Calculated properties

## orthorhombic TiTa2Mo (space group Immm), (010) face, 9.2 Å thin film
HISS+SOC results
WF: 4.96 eV

## La2SeSTe4, sheet
r2SCAN results
remark: doubtful
WF: 4.96 eV

## Ti6CO2 (space group Pnnm), (001) surface, 13.3 Å film
HISS results
WF: 2.98 eV

## cubic MgSc2Zn (space group Fm-3m), (110) face, 7.3 Å thin film
BLYP results
WF: 2.78 eV